[unimolecular rate theory on PBE0-D3(BJ)] gaseous cymene, 10 Pa in 100 Pa of N2, cymene: p-cymene (remark: the same calculation in ωB97M-V missed its lab check on main-group rates; faster routes may be missing): common logarithm of the upper bound to the total one-step unimolecular thermal decomposition rate in s⁻¹ at 100 °C = -23.7, common logarithm of the upper bound to the total one-step unimolecular thermal decomposition rate in s⁻¹ at 200 °C = -14.6, common logarithm of the upper bound to the total one-step unimolecular thermal decomposition rate in s⁻¹ at 300 °C = -8.7, common logarithm of the upper bound to the total one-step unimolecular thermal decomposition rate in s⁻¹ at 400 °C = -4.6, lower-limit temperature for total one-step unimolecular decomposition at 0.01 s⁻¹ = 480 °C
[unimolecular rate theory on r2SCAN-D4//PBE0-D3(BJ)] gaseous TaBr4, 10 Pa mixed with 100 Pa of N2 (remark: the same calculation in ωB97M-V missed its lab check on main-group rates; a ground state's spin is unsure): common logarithm of the upper bound to the total one-step unimolecular thermal decomposition rate in s⁻¹ at 100 °C = -35.3, common logarithm of the upper bound to the total one-step unimolecular thermal decomposition rate in s⁻¹ at 200 °C = -24.4, common logarithm of the upper bound to the total one-step unimolecular thermal decomposition rate in s⁻¹ at 300 °C = -17.5, common logarithm of the upper bound to the total one-step unimolecular thermal decomposition rate in s⁻¹ at 400 °C = -12.8
[unimolecular rate theory on ωB97M(2)//PBE0-D3(BJ)] gaseous CH3CH(CH3)CH3, 10 Pa in 100 Pa of N2 (remark: the same calculation in ωB97M-V missed its lab check on main-group rates; faster routes may be missing): common logarithm of the upper bound to the total one-step unimolecular thermal decomposition rate in s⁻¹ at 100 °C = -32.5, common logarithm of the upper bound to the total one-step unimolecular thermal decomposition rate in s⁻¹ at 200 °C = -21.4, common logarithm of the upper bound to the total one-step unimolecular thermal decomposition rate in s⁻¹ at 300 °C = -14.2, common logarithm of the upper bound to the total one-step unimolecular thermal decomposition rate in s⁻¹ at 400 °C = -9.2, lower-limit temperature for total one-step unimolecular decomposition at 0.01 s⁻¹ = 625 °C
[unimolecular rate theory on ωB97M(2)//PBE0-D3(BJ)] gaseous Al(CH3)2Cp, 10 Pa mixed with 100 Pa of N2 (remark: the same calculation in ωB97M-V missed its lab check on main-group rates): common logarithm of the upper bound to the total one-step unimolecular thermal decomposition rate in s⁻¹ at 100 °C = -27.3, common logarithm of the upper bound to the total one-step unimolecular thermal decomposition rate in s⁻¹ at 200 °C = -17.9, common logarithm of the upper bound to the total one-step unimolecular thermal decomposition rate in s⁻¹ at 300 °C = -11.4, common logarithm of the upper bound to the total one-step unimolecular thermal decomposition rate in s⁻¹ at 400 °C = -6.8, lower-limit temperature for total one-step unimolecular decomposition at 0.01 s⁻¹ = 555 °C
[unimolecular rate theory on ωB97M-V//PBE0-D3(BJ)] gaseous W(CH3)6, 10 Pa in 100 Pa of N2 (remark: this method missed its lab check on main-group rates): common logarithm of the upper bound to the total one-step unimolecular thermal decomposition rate in s⁻¹ at 100 °C = -1.3, common logarithm of the upper bound to the total one-step unimolecular thermal decomposition rate in s⁻¹ at 200 °C = 3.1, common logarithm of the upper bound to the total one-step unimolecular thermal decomposition rate in s⁻¹ at 300 °C = 5.5, common logarithm of the upper bound to the total one-step unimolecular thermal decomposition rate in s⁻¹ at 400 °C = 6.3, lower-limit temperature for total one-step unimolecular decomposition at 0.01 s⁻¹ = 90 °C
[unimolecular rate theory on ωB97M-V//PBE0-D3(BJ)] gaseous SiI2, 10 Pa mixed with 100 Pa of N2 (remark: this method missed its lab check on main-group rates): common logarithm of the upper bound to the total one-step unimolecular thermal decomposition rate in s⁻¹ at 100 °C = -26.9, common logarithm of the upper bound to the total one-step unimolecular thermal decomposition rate in s⁻¹ at 200 °C = -19.2, common logarithm of the upper bound to the total one-step unimolecular thermal decomposition rate in s⁻¹ at 300 °C = -14.3, common logarithm of the upper bound to the total one-step unimolecular thermal decomposition rate in s⁻¹ at 400 °C = -10.9
[unimolecular rate theory on ωB97M(2)//PBE0-D3(BJ)] gaseous ZrI4, 10 Pa mixed with 100 Pa of N2 (remark: the same calculation in ωB97M-V missed its lab check on main-group rates): common logarithm of the upper bound to the total one-step unimolecular thermal decomposition rate in s⁻¹ at 100 °C = -29.0, common logarithm of the upper bound to the total one-step unimolecular thermal decomposition rate in s⁻¹ at 200 °C = -19.6, common logarithm of the upper bound to the total one-step unimolecular thermal decomposition rate in s⁻¹ at 300 °C = -13.7, common logarithm of the upper bound to the total one-step unimolecular thermal decomposition rate in s⁻¹ at 400 °C = -9.7, lower-limit temperature for total one-step unimolecular decomposition at 0.01 s⁻¹ = 770 °C
[unimolecular rate theory on PBE0-D3(BJ)] gaseous W(C6H6)2, 10 Pa mixed with 100 Pa of N2 (remark: the same calculation in ωB97M-V missed its lab check on main-group rates; the fastest channel needs a change of spin, so may be far slower; a ground state's spin is unsure): common logarithm of the upper bound to the total one-step unimolecular thermal decomposition rate in s⁻¹ at 100 °C = -34.3, common logarithm of the upper bound to the total one-step unimolecular thermal decomposition rate in s⁻¹ at 200 °C = -22.8, common logarithm of the upper bound to the total one-step unimolecular thermal decomposition rate in s⁻¹ at 300 °C = -15.4, common logarithm of the upper bound to the total one-step unimolecular thermal decomposition rate in s⁻¹ at 400 °C = -10.2, lower-limit temperature for total one-step unimolecular decomposition at 0.01 s⁻¹ = 655 °C
[unimolecular rate theory on CCSD(T)//PBE0-D3(BJ)] gaseous Ru(CH3)Cp(CO)2, 10 Pa mixed with 100 Pa of N2 (remark: the same calculation in ωB97M-V missed its lab check on main-group rates): common logarithm of the upper bound to the total one-step unimolecular thermal decomposition rate in s⁻¹ at 100 °C = -10.1, common logarithm of the upper bound to the total one-step unimolecular thermal decomposition rate in s⁻¹ at 200 °C = -4.0, common logarithm of the upper bound to the total one-step unimolecular thermal decomposition rate in s⁻¹ at 300 °C = -0.1, common logarithm of the upper bound to the total one-step unimolecular thermal decomposition rate in s⁻¹ at 400 °C = 2.7, lower-limit temperature for total one-step unimolecular decomposition at 0.01 s⁻¹ = 245 °C
[unimolecular rate theory on ωB97M-V//PBE0-D3(BJ)] gaseous H2O, 10 Pa mixed with 100 Pa of N2 (remark: this method missed its lab check on main-group rates): common logarithm of the upper bound to the total one-step unimolecular thermal decomposition rate in s⁻¹ at 100 °C = -59.8, common logarithm of the upper bound to the total one-step unimolecular thermal decomposition rate in s⁻¹ at 200 °C = -45.4, common logarithm of the upper bound to the total one-step unimolecular thermal decomposition rate in s⁻¹ at 300 °C = -36.0, common logarithm of the upper bound to the total one-step unimolecular thermal decomposition rate in s⁻¹ at 400 °C = -29.4
[unimolecular rate theory on CCSD(T)//PBE0-D3(BJ)] gaseous HMe-amd, 10 Pa in 100 Pa of N2, HMe-amd: N,N'-dimethylacetamidine (remark: the same calculation in ωB97M-V missed its lab check on main-group rates; faster routes may be missing): common logarithm of the upper bound to the total one-step unimolecular thermal decomposition rate in s⁻¹ at 100 °C = -25.5, common logarithm of the upper bound to the total one-step unimolecular thermal decomposition rate in s⁻¹ at 200 °C = -16.1, common logarithm of the upper bound to the total one-step unimolecular thermal decomposition rate in s⁻¹ at 300 °C = -9.9, common logarithm of the upper bound to the total one-step unimolecular thermal decomposition rate in s⁻¹ at 400 °C = -5.6, lower-limit temperature for total one-step unimolecular decomposition at 0.01 s⁻¹ = 515 °C
[unimolecular rate theory on r2SCAN-D4//PBE0-D3(BJ)] gaseous MoO2Cl2, 10 Pa mixed with 100 Pa of N2 (remark: the same calculation in ωB97M-V missed its lab check on main-group rates): common logarithm of the upper bound to the total one-step unimolecular thermal decomposition rate in s⁻¹ at 100 °C = -42.9, common logarithm of the upper bound to the total one-step unimolecular thermal decomposition rate in s⁻¹ at 200 °C = -30.6, common logarithm of the upper bound to the total one-step unimolecular thermal decomposition rate in s⁻¹ at 300 °C = -22.7, common logarithm of the upper bound to the total one-step unimolecular thermal decomposition rate in s⁻¹ at 400 °C = -17.2
[unimolecular rate theory on ωB97M-V//PBE0-D3(BJ)] gaseous CH2CCO, 10 Pa mixed with 100 Pa of N2 (remark: this method missed its lab check on main-group rates; faster routes may be missing): common logarithm of the upper bound to the total one-step unimolecular thermal decomposition rate in s⁻¹ at 100 °C = -9.0, common logarithm of the upper bound to the total one-step unimolecular thermal decomposition rate in s⁻¹ at 200 °C = -4.6, common logarithm of the upper bound to the total one-step unimolecular thermal decomposition rate in s⁻¹ at 300 °C = -1.8, common logarithm of the upper bound to the total one-step unimolecular thermal decomposition rate in s⁻¹ at 400 °C = 0.1, lower-limit temperature for total one-step unimolecular decomposition at 0.01 s⁻¹ = 290 °C
[unimolecular rate theory on ωB97M-V//PBE0-D3(BJ)] gaseous TiCl4, 10 Pa mixed with 100 Pa of N2 (remark: this method missed its lab check on main-group rates): common logarithm of the upper bound to the total one-step unimolecular thermal decomposition rate in s⁻¹ at 100 °C = -32.0, common logarithm of the upper bound to the total one-step unimolecular thermal decomposition rate in s⁻¹ at 200 °C = -22.1, common logarithm of the upper bound to the total one-step unimolecular thermal decomposition rate in s⁻¹ at 300 °C = -15.8, common logarithm of the upper bound to the total one-step unimolecular thermal decomposition rate in s⁻¹ at 400 °C = -11.4
[unimolecular rate theory on ωB97M(2)//PBE0-D3(BJ)] gaseous WOI4, 10 Pa in 100 Pa of N2 (remark: the same calculation in ωB97M-V missed its lab check on main-group rates): common logarithm of the upper bound to the total one-step unimolecular thermal decomposition rate in s⁻¹ at 100 °C = -1.4, common logarithm of the upper bound to the total one-step unimolecular thermal decomposition rate in s⁻¹ at 200 °C = 1.4, common logarithm of the upper bound to the total one-step unimolecular thermal decomposition rate in s⁻¹ at 300 °C = 3.1, common logarithm of the upper bound to the total one-step unimolecular thermal decomposition rate in s⁻¹ at 400 °C = 4.1, lower-limit temperature for total one-step unimolecular decomposition at 0.01 s⁻¹ = 85 °C
[unimolecular rate theory on r2SCAN-D4//PBE0-D3(BJ)] gaseous CH3CH(CH3)CH2CH(CH3)CH3, 10 Pa mixed with 100 Pa of N2 (remark: the same calculation in ωB97M-V missed its lab check on main-group rates): common logarithm of the upper bound to the total one-step unimolecular thermal decomposition rate in s⁻¹ at 100 °C = -23.2, common logarithm of the upper bound to the total one-step unimolecular thermal decomposition rate in s⁻¹ at 200 °C = -13.8, common logarithm of the upper bound to the total one-step unimolecular thermal decomposition rate in s⁻¹ at 300 °C = -7.7, common logarithm of the upper bound to the total one-step unimolecular thermal decomposition rate in s⁻¹ at 400 °C = -3.4, lower-limit temperature for total one-step unimolecular decomposition at 0.01 s⁻¹ = 440 °C
[unimolecular rate theory on PBE0-D3(BJ)] gaseous WO2F2, 10 Pa mixed with 100 Pa of N2 (remark: the same calculation in ωB97M-V missed its lab check on main-group rates): common logarithm of the upper bound to the total one-step unimolecular thermal decomposition rate in s⁻¹ at 100 °C = -62.4, common logarithm of the upper bound to the total one-step unimolecular thermal decomposition rate in s⁻¹ at 200 °C = -45.8, common logarithm of the upper bound to the total one-step unimolecular thermal decomposition rate in s⁻¹ at 300 °C = -35.1, common logarithm of the upper bound to the total one-step unimolecular thermal decomposition rate in s⁻¹ at 400 °C = -27.7
[unimolecular rate theory on ωB97M-V//PBE0-D3(BJ)] gaseous cyclo[CH2CHCHCH2CHCHCHCH], 10 Pa mixed with 100 Pa of N2 (remark: this method missed its lab check on main-group rates; faster routes may be missing): common logarithm of the upper bound to the total one-step unimolecular thermal decomposition rate in s⁻¹ at 100 °C = -27.2, common logarithm of the upper bound to the total one-step unimolecular thermal decomposition rate in s⁻¹ at 200 °C = -17.9, common logarithm of the upper bound to the total one-step unimolecular thermal decomposition rate in s⁻¹ at 300 °C = -11.8, common logarithm of the upper bound to the total one-step unimolecular thermal decomposition rate in s⁻¹ at 400 °C = -7.5, lower-limit temperature for total one-step unimolecular decomposition at 0.01 s⁻¹ = 595 °C
[unimolecular rate theory on PBE0-D3(BJ)] gaseous Mo(PhEt)2, 10 Pa in 100 Pa of N2, PhEt: ethylbenzene (remark: the same calculation in ωB97M-V missed its lab check on main-group rates): common logarithm of the upper bound to the total one-step unimolecular thermal decomposition rate in s⁻¹ at 100 °C = -23.5, common logarithm of the upper bound to the total one-step unimolecular thermal decomposition rate in s⁻¹ at 200 °C = -14.3, common logarithm of the upper bound to the total one-step unimolecular thermal decomposition rate in s⁻¹ at 300 °C = -8.4, common logarithm of the upper bound to the total one-step unimolecular thermal decomposition rate in s⁻¹ at 400 °C = -4.1, lower-limit temperature for total one-step unimolecular decomposition at 0.01 s⁻¹ = 465 °C
[unimolecular rate theory on ωB97M(2)//PBE0-D3(BJ)] gaseous CH3NCO, 10 Pa in 100 Pa of N2 (remark: the same calculation in ωB97M-V missed its lab check on main-group rates; faster routes may be missing; the fastest channel needs a change of spin, so may be far slower): common logarithm of the upper bound to the total one-step unimolecular thermal decomposition rate in s⁻¹ at 100 °C = -26.9, common logarithm of the upper bound to the total one-step unimolecular thermal decomposition rate in s⁻¹ at 200 °C = -18.0, common logarithm of the upper bound to the total one-step unimolecular thermal decomposition rate in s⁻¹ at 300 °C = -12.3, common logarithm of the upper bound to the total one-step unimolecular thermal decomposition rate in s⁻¹ at 400 °C = -8.4, lower-limit temperature for total one-step unimolecular decomposition at 0.01 s⁻¹ = 685 °C
[unimolecular rate theory on ωB97M-V//PBE0-D3(BJ)] gaseous Ir(EtCp)(CO)2, 10 Pa mixed with 100 Pa of N2 (remark: this method missed its lab check on main-group rates; the fastest channel needs a change of spin, so may be far slower; a ground state's spin is unsure): common logarithm of the upper bound to the total one-step unimolecular thermal decomposition rate in s⁻¹ at 100 °C = -19.0, common logarithm of the upper bound to the total one-step unimolecular thermal decomposition rate in s⁻¹ at 200 °C = -11.0, common logarithm of the upper bound to the total one-step unimolecular thermal decomposition rate in s⁻¹ at 300 °C = -5.8, common logarithm of the upper bound to the total one-step unimolecular thermal decomposition rate in s⁻¹ at 400 °C = -2.2, lower-limit temperature for total one-step unimolecular decomposition at 0.01 s⁻¹ = 405 °C
[unimolecular rate theory on ωB97M-V//PBE0-D3(BJ)] gaseous TaCl3, 10 Pa mixed with 100 Pa of N2 (remark: this method missed its lab check on main-group rates; the fastest channel needs a change of spin, so may be far slower; spin-contaminated; a ground state's spin is unsure): common logarithm of the upper bound to the total one-step unimolecular thermal decomposition rate in s⁻¹ at 100 °C = -51.1, common logarithm of the upper bound to the total one-step unimolecular thermal decomposition rate in s⁻¹ at 200 °C = -37.5, common logarithm of the upper bound to the total one-step unimolecular thermal decomposition rate in s⁻¹ at 300 °C = -28.8, common logarithm of the upper bound to the total one-step unimolecular thermal decomposition rate in s⁻¹ at 400 °C = -22.7
[unimolecular rate theory on r2SCAN-D4//PBE0-D3(BJ)] gaseous CH3CH2CH2CH2CH3, 10 Pa mixed with 100 Pa of N2 (remark: the same calculation in ωB97M-V missed its lab check on main-group rates; faster routes may be missing): common logarithm of the upper bound to the total one-step unimolecular thermal decomposition rate in s⁻¹ at 100 °C = -24.8, common logarithm of the upper bound to the total one-step unimolecular thermal decomposition rate in s⁻¹ at 200 °C = -15.1, common logarithm of the upper bound to the total one-step unimolecular thermal decomposition rate in s⁻¹ at 300 °C = -8.8, common logarithm of the upper bound to the total one-step unimolecular thermal decomposition rate in s⁻¹ at 400 °C = -4.3, lower-limit temperature for total one-step unimolecular decomposition at 0.01 s⁻¹ = 470 °C
[unimolecular rate theory on CCSD(T)//PBE0-D3(BJ)] gaseous iPr-dad, 10 Pa in 100 Pa of N2, iPr-dad: 1,4-diisopropyl-1,4-diazabutadiene (remark: the same calculation in ωB97M-V missed its lab check on main-group rates; faster routes may be missing): common logarithm of the upper bound to the total one-step unimolecular thermal decomposition rate in s⁻¹ at 100 °C = -22.2, common logarithm of the upper bound to the total one-step unimolecular thermal decomposition rate in s⁻¹ at 200 °C = -13.3, common logarithm of the upper bound to the total one-step unimolecular thermal decomposition rate in s⁻¹ at 300 °C = -7.4, common logarithm of the upper bound to the total one-step unimolecular thermal decomposition rate in s⁻¹ at 400 °C = -3.3, lower-limit temperature for total one-step unimolecular decomposition at 0.01 s⁻¹ = 440 °C